First-principles data

- Al3B5P5As3 (P3m1), S substituting for P (site 1 of 5), 1 in 15: r²SCAN (remark: doubtful: the cells may differ in a second way, such as a distortion that only some of them made, so their differences needn't come from the stated change) substitutional energy 1.23 eV
- orthorhombic BeSiN2 (Pna21), Co substituting for Si, 1 in 8: r²SCAN+rVV10 (remark: doubtful: the cell isn't fully relaxed) net μ_spin per cell 5 Bohr magnetons, maximum local spin moment 2.934 Bohr magnetons
- ScSbSe (P4/nmm), (110) surface, 13.4 Å film: HSE (remark: doubtful) electron work function 3.84 eV
- ZnHgBe2S4 (Cm), V_Hg^{0} defect, supercell size: 32 atoms: HSE calculated largest energy gap near the Fermi level 2.659 eV, calculated ε(lowest unoccupied) − ε(highest occupied) 0.000 eV
- InSbSe (Cm): r²SCAN+rVV10 average electron effective mass 0.27 m_0
- Zn2HgS3(010) surface (Cmc2_1), film 10.2 angstroms in thickness: HSE conduction band minimum below the vacuum level 4.18 eV
- IrY2Si (C2), Ag_Ir defect, substituted fraction x = 1/7: r²SCAN+SOC (remark: doubtful: it includes the strain energy of another functional's geometry) substitutional energy 1.41 eV
- ZnRh2Ge(110) surface (P4/mmm), film 4.2 angstroms in thickness: SevenNet-l3i5 (machine-learned potential) specific surface energy 0.96 J m-2